DFT results

Q: What does PBEsol give for orthorhombic SnGe2SiO8 (space group Cmm2)?
A: The V/N is 9.7 A^3/atom.